crystal & space group & system & method & remark & result \\
\hline
a-InGaZnO4 & - & O atom (neighbours Ga at 1.86 Å (which has 4 O), Zn at 2.02 Å (4 O), In at 2.19 Å (5 O), In at 2.26 Å (6 O); 2.57 Å from the defect) at an O vacancy (charge 0; the missing O was bonded to 2 In, 1 Ga and 1 Zn; nearest metals In at 2.1 Å, Zn at 2.2 Å, In at 2.3 Å, Ga at 2.4 Å and Zn at 3.3 Å) & r2SCAN & not checked against measurements; a learned potential made the glass; with the core hole its sign may differ & initial-state contribution to the O 1s binding energy shift from the average over O atoms in the defect-free film 1.04 eV; initial-state O 1s core-level binding energy shift relative to the same atom in the defect-free structure 0.69 eV \\
rutile titanium dioxide & - & substitutional Al on the Ti site next to a missing O atom (Al_Ti–v_O), charge +2, spin 1/2, about C1 symmetry, nucleus: O with 3 Ti at 1.89 to 2.01 Å, 2.8 Å from the atom with the most spin, mean of 2 alike & r²SCAN on HSE06 geometries & in a test radical the isotropic part was over 25% off the all-electron value & ¹⁷O isotropic hyperfine coupling constant -5.04 MHz; anisotropic part b of the ¹⁷O hyperfine interaction (A∥ = a_iso + 2b) -4.04 MHz \\
ε-zirconium dihydride & - & - & rev-vdW-DF2 & not checked against measurements & harmonic formation free energy at 200 °C relative to solid Zr and gaseous H2 at 1 bar -0.350 eV per atom; harmonic formation free energy at 300 °C relative to solid Zr and gaseous H2 at 1 bar -0.300 eV per atom; harmonic formation free energy at 400 °C relative to solid Zr and gaseous H2 at 1 bar -0.250 eV per atom \\
D022 tantalum trialuminide & I4/mmm & (110) top surface, current in that plane and perpendicular to [1-11], single crystal with fully diffuse surfaces, D022 structure & r²SCAN + a Boltzmann size-effect model & not checked against measurements; its bulk resistivity comes from a calculation that missed its lab check & resistivity at 295 K for a film thickness of 5 nm 77.5 uOhm cm; resistivity at 295 K for a film thickness of 10 nm 53.8 uOhm cm; resistivity at 295 K for a film thickness of 20 nm 39.9 uOhm cm \\
gas-phase reaction W(CO)5(PMe3) → W(CO)4(PMe3) + CO & - & - & a collision-limit estimate on ωB97M-V//PBE0-D3(BJ) & not checked against measurements & log10 of the upper-bound first-order rate constant (s⁻¹) in the high-pressure limit at 200 °C -2.8; log10 of the upper-bound first-order rate constant (s⁻¹) in the high-pressure limit at 300 °C 0.8; log10 of the upper-bound first-order rate constant (s⁻¹) in the high-pressure limit at 400 °C 3.4 \\
bare RuAl(110) & - & surface Ru atom (bonded to H, 6 Al and 4 Ru, and to Si of the adsorbate; 0.1 Å above the adsorbate-free surface's top heavy atom; one of 2 alike) beside reacted trisilylamine (split into H4NSi3 (on Al and Ru) and 5 × H (on Ru)), coverage 1.00 per nm² & r²SCAN on r²SCAN+rVV10 geometries & other products may be lower & Bader atomic charge q(Ru) in the electronic ground state -1.96 e; Bader charge of Ru with the core hole (hole charge included) -1.84 e; full span of initial-state Ru 3d5/2 XPS shifts within the set of like atoms (highest − lowest) 0.11 eV \\
hydroxylated α-cristobalite SiO2(101) (4.9 OH/nm², single silanols) & - & etch step (*O)2SiF2 + PF5(g) → (*O)SiF3 + *OPF4 (PF5 breaking the Si-O back bond; once the site has reacted with 1 HF), 1.63 nm² cell & r²SCAN+rVV10 & charges from the smooth valence density & Σq_Bader (gas-derived atoms, TS) -0.13 e; q_Bader summed over the atoms from the gas (adsorbed product state) -0.13 e \\
SiC & F-43m & perfect 60° dislocation, Burgers vector 1/2⟨110⟩, line along ⟨110⟩, glide plane (111), core structure: Si core: glide set, with a 5/7 ring and its core atoms paired along the line; C core: glide set, with a 5/7 ring and a single period, dipole array with cores 15 Å apart & r2SCAN & the same calculation in HSE06 missed its lab check & E_HOMO − E_VBM(bulk) over both dislocation cores, with bulk E_g = 1.72 eV 0.94 eV; lowest unoccupied state above the bulk valence band maximum, over both dislocation cores, for a bulk band gap of 1.72 eV 1.57 eV \\
amorphous mixed oxide of indium, gallium and zinc in the atomic proportions 3:1:2 & - & Zn atom (bonded to 4 O; 3.45 Å from the defect) at an O vacancy (charge 0; the missing O was bonded to 2 In and 1 Ga; nearest metals In at 1.5 Å, In at 1.6 Å, Ga at 2.9 Å, Ga at 3.1 Å and In at 3.4 Å) & r2SCAN & not checked against measurements; a learned potential made the glass; it may ionize in a larger cell; includes a lasting rearrangement of the glass; with the core hole its sign may differ & initial-state contribution to the Zn 1s binding energy shift from the average over Zn atoms in the defect-free film -0.16 eV; initial-state Zn 1s core-level binding energy shift relative to the same atom in the defect-free structure 0.00 eV \\
rearranged form of bare β-Ga2O3(010), after replacing 0.7 O per nm² by S & - & reaction O(surface) + 1/2 S2(g) → S(surface) + 1/2 O2(g), 1.37 nm² cell & rev-vdW-DF2//r²SCAN+rVV10 & not checked against measurements & average reaction energy from zero to this coverage 0.38 eV \\
gas-phase dissociative ionization e⁻ + BMe3(OH2) → BMe3 + H2O⁺ + 2 e⁻ & - & - & PBE0-D3(BJ)//ωB97X-D3(BJ) & not checked against measurements & reaction threshold energy from thermochemistry at 0 K 12.45 eV \\
Hf0.5Zr0.5O2:Gd,Si (antipolar Pbca, Gd = 12.5% of cations, Si = 6.25% of cations, compensating V_O = 3.12% of O sites) & - & stress-free, one quasi-random Hf13Zr13Gd4Si2O62 cell & LDA & not checked against measurements & smallest pseudocubic lattice constant 5.026 Å; intermediate axis length of the pseudocubic unit cell 5.060 Å; longest pseudocubic lattice parameter 5.157 Å \\
W(110) (clean surface) & - & Si atom (in ClSi; bonded to Cl, and to 4 W of the surface) of reacted SiCl4 (split into ClSi (on W) and 3 × Cl (on W)), coverage 0.88 per nm² & r²SCAN on r²SCAN+rVV10 geometries & other products may be lower & Bader atomic charge q(Si) in the electronic ground state 0.49 e; Bader charge of Si with the core hole (hole charge included) -0.18 e; ΔN_Bader of the adsorbate (core-hole state minus ground state, overestimates charge transfer) 1.45 \\
adsorbed HCOOH on a-Si2N2O with coverages of 1.7 nm⁻² NH2, 3.4 nm⁻² OH and 3.4 nm⁻² NH & - & coverage 0.85 per nm², intact & RPBE-D3//r²SCAN+rVV10 & not checked against measurements; one small patch, and a learned potential made the glass; the surface is metastable, as it has a lower form & adsorption energy (negative if bound) -0.84 eV \\
thermal ALD of Ru on the Ru(0001) surface from bis(cyclopentadienyl)ruthenium and (CH3)2NNH2 & - & doses: 10 Pa for 2 s then 100 Pa for 10 s, with 5 s purges & a mean-field microkinetic model on optB88-vdW//rev-vdW-DF2 (worse than guessing on published processes) & this model missed its lab check; the model has no sink for the precursor's carbon, so any that stays limits growth; no growth of Ru, with solid C favoured; that may be false, as this functional puts deposition too far uphill; not yet steady & net Ru growth per cycle at 100 °C 0.00 atoms/nm² \\
free-standing (100) slab of polar orthorhombic (Pca21) HfO2 with 6 cation layers & - & polar axis c, 1×2 cell, bare, doped with 2 Y for Hf and 1 O vacancy per 51 Å² cell, dopants in the second cation layer & r²SCAN on r²SCAN+rVV10 geometries & not checked against measurements & dopant solution energy (bixbyite Y2O3 consumed, monoclinic HfO2 formed) 0.566 eV per Y; ΔE_vac(doped) − ΔE_vac(undoped) with ΔE_vac taken as dopant-side face minus far face -0.53 eV \\
anatase cell of 16 TiO2 units in which boron replaces 2 of the titanium atoms and 1 oxygen atom is missing & - & lowest arrangement found, stress-free & LDA & the same calculation in r2SCAN+rVV10 missed its lab check; these methods wrongly put other TiO2 phases below rutile & energy difference ΔE relative to the rutile structure 18.0 meV per formula unit \\
amorphous mixed oxide of indium, gallium and zinc in the atomic proportions 3:1:1 & - & In atom (neighbours O at 2.06, 2.16 and 2.20 Å; H at 1.70 Å; nearest metal Zn at 3.02 Å; 1.7 Å from the defect) at an O vacancy holding two H (charge 0; as two H on metals; the missing O was bonded to 3 In and 1 Ga; nearest metals Ga at 1.8 Å, In at 2.3 Å, In at 2.7 Å, In at 2.7 Å and In at 3.4 Å) & r2SCAN & such values missed their lab check, which had only other elements; a learned potential made the glass & C_Q(¹¹⁵In) -366 MHz; asymmetry η_Q of the quadrupole coupling tensor 0.27 \\
the gas-phase dissociative electron attachment e⁻ + AlMeEt → AlEt + CH3⁻ & - & - & r²SCAN-D4//ωB97X-D3(BJ) & not checked against measurements & reaction threshold energy from thermochemistry at 0 K 2.17 eV \\
Br in place of one Co atom in the top plane of the ferromagnetic Co(0001) surface & - & Br relaxes off the site & RPBE on rescaled rev-vdW-DF2 geometries & the same calculation in rev-vdW-DF2 missed its lab check on pure metals & ΔE_sub for μ(Br) = E(HBr gas) − ½ E(H2 gas) and μ(Co) = E(FM solid Co) -0.22 eV; energy of segregation from the corresponding site 4.0 Å deep to this site (negative if favorable) -3.88 eV \\
TaCl5(AsH3)⁻(g) → TaCl5⁻(g) + AsH3(g) & - & - & ωB97M-V//ωB97X-D3(BJ) & not checked against measurements; far from the other functionals & E_diss at 0 K 0.32 eV \\
SiHMe3 adsorbed on bare α-Al2O3(0001) & - & coverage 0.73 per nm², reacted: split into SiC2H7 (on Al and O) and CH3 (on Al), 1 Si-C bond opened & rev-vdW-DF2//r²SCAN+rVV10 & not checked against measurements; other products may be lower & reactive chemisorption energy, gas-phase reference (negative = exothermic) -1.10 eV \\
V(OH)2⁺ + OH + 2e⁻ channel in electron ionization of gas-phase V(OH)3 & - & - & CCSD(T)//ωB97X-D3(BJ) & not checked against measurements & reaction threshold energy from thermochemistry at 0 K 11.64 eV \\
aminated monoclinic HfO2(001), with 3.8 bridging NH2 and 3.8 bridging OH per nm² & - & C atom (in C6H18HfN3; bonded to 3 H and N; one of 6 alike) of the adsorbed product of the step N-H* + Hf(NMe2)4 → N-Hf(NMe2)3* + HNMe2, coverage 0.95 per nm² & HSE06 ΔSCF on r²SCAN+rVV10 geometries & not checked against measurements; the surface is metastable, as it has a lower form; the product may have lower forms & C 1s binding energy shift relative to C bonded to 3 H and one N in gas-phase TDMAH -1.22 eV \\